Calculated properties

* clean (110)-oriented RuAl surface, surface Ru atom (bonded to 6 Al and 4 Ru, and to 2 C and Ru of the adsorbate; 0.2 Å above the adsorbate-free surface's top heavy atom) beside reacted Ru(EtCp)2 (split into C14H17Ru (on Al and Ru) and H (on Ru)), coverage 1.00 per nm²: r2SCAN+rVV10 (remark: other products may be lower) bond length from surface Ru to adsorbate Ru 3.05 angstrom